DFT results

WC gives monoclinic InAlGa4PAs5 (space group #8) a ΔE_mix vs. Cm InAl5PAs5 and Cm InGa5PAs5 of -0.217 meV per atom.